DFT results

Calculations on SrSb2S4 (space group Cc) with r2SCAN+rVV10 yield an effective electron mass in the b direction of 0.62 m₀, a me* (4° from [10−1]) of 0.94 m₀ and a me* (4° from [101]) of 1.2 m₀.

With r2SCAN+rVV10, we obtain for Ag2SnSeS2 (space group Cmc21, orthorhombic) an average Ag Bader charge of 0.42 e, an average Sn Bader charge of 1.43 e, an average Se Bader charge of -0.68 e and an average S Bader charge of -0.79 e.

Calculations on EuPt4In (space group F-43m) with r2SCAN+U yield an average spin moment ms per Eu site including the moments it induces of 6.88 Bohr magnetons.

Calculations on CaYAg2Ga4 (space group Amm2, orthorhombic) with DFT (r2SCAN) yield an imaginary dielectric function ε2 (interband only) at 0.5 eV of 54, an imaginary dielectric function ε2 (interband only) at 0.75 eV of 54, an imaginary dielectric function ε2 (interband only) at 1 eV of 33, an imaginary dielectric function ε2 (interband only) at 1.25 eV of 31, an imaginary dielectric function ε2 (interband only) at 1.5 eV of 29 and an imaginary dielectric function ε2 (interband only) at 2 eV of 20.